Simulation summary

crystal; symmetry; system; functional; electron-phonon resistivity at 300 K [uOhm cm]
AgPt2Ta; I4/mmm, tetragonal; in the unit cell of HfPt2Ag; PBEsol; 37.0
TiZrGe; P4/nmm; -; r²SCAN; 50.9